DFT results

r²SCAN predicts that Bi₂VSbO₈ (I-4) (remark: doubtful: the cell and its end members may not have kept one structure) has an alloy formation enthalpy from the I41/a parent compounds BiVO₄ and BiSbO₄ of 12.65 meV atom⁻¹.